gas-phase electron-impact dissociative ionization InH(NH2) + e⁻ → NH2⁺ + InH + 2e⁻ | r2SCAN-D4//ωB97X-D3(BJ) (remark: not checked against measurements) | thermochemical reaction threshold ΔE(0 K): 12.78 eV
gas-phase dissociative ionization e⁻ + MoCp2(OMe)2 → MoCp2(OMe)⁺ + OCH3 + 2 e⁻ | ωB97M-V//ωB97X-D3(BJ) (remark: not checked against measurements) | thermochemical reaction threshold ΔE(0 K): 7.78 eV
dissociative (e,2e) reaction of gas-phase Si2HCl5 leading to neutral SiCl3SiHCl and the Cl⁺ ion, parent molecule: pentachlorodisilane | r2SCAN-D4//ωB97X-D3(BJ) (remark: not checked against measurements) | thermochemical reaction threshold ΔE(0 K): 17.51 eV
gas-phase dissociative ionization e⁻ + AlMe2(NHMe) → AlMe(NHMe) + CH3⁺ + 2 e⁻ | r2SCAN-D4//ωB97X-D3(BJ) (remark: not checked against measurements) | thermochemical reaction threshold ΔE(0 K): 13.43 eV
gas-phase electron–RhOBr collision process yielding the RhO⁺ fragment ion, a neutral Br atom and 2 free electrons | r2SCAN-D4//ωB97X-D3(BJ) (remark: not checked against measurements) | thermochemical reaction threshold ΔE(0 K): 11.86 eV
gas-phase ion-pair formation e⁻ + InH(NMe2)2 → InH(NMe2)⁺ + NMe2⁻ + e⁻ | r2SCAN-D4//ωB97X-D3(BJ) (remark: not checked against measurements) | thermochemical reaction threshold ΔE(0 K): 8.35 eV
gas-phase dissociative ionization e⁻ + SiH2(SMe) → SiH2 + SMe⁺ + 2 e⁻ | PBE0-D3(BJ)//ωB97X-D3(BJ) (remark: not checked against measurements) | thermochemical reaction threshold ΔE(0 K): 12.03 eV
gas-phase dissociative ionization e⁻ + SiMe2(OtBu) → SiMe2 + OtBu⁺ (rearranged) + 2 e⁻ | B2GP-PLYP-D3(BJ)//ωB97X-D3(BJ) (remark: not checked against measurements) | thermochemical reaction threshold ΔE(0 K): 9.72 eV
gas-phase dissociative electron attachment e⁻ + HfCp2(OH)2 → HfCp2(OH) + OH⁻ | r2SCAN-D4//ωB97X-D3(BJ) (remark: not checked against measurements) | thermochemical reaction threshold ΔE(0 K): 3.12 eV
Cl⁻ + Ru channel in DEA to gaseous RuCl | ωB97M-V//ωB97X-D3(BJ) (remark: not checked against measurements; includes a large, rough spin-orbit shift; an atom's spin-orbit lowering may be too small) | thermochemical reaction threshold ΔE(0 K): 0.36 eV
the gas-phase dissociative ionization e⁻ + GeH2Cl → GeHCl + H⁺ + 2 e⁻ | ωB97M-V//ωB97X-D3(BJ) (remark: not checked against measurements) | thermochemical reaction threshold ΔE(0 K): 15.30 eV
dissociative (e,2e) reaction of gas-phase BrF2 leading to neutral BrF and the F⁺ ion | r2SCAN-D4//ωB97X-D3(BJ) (remark: not checked against measurements) | thermochemical reaction threshold ΔE(0 K): 19.24 eV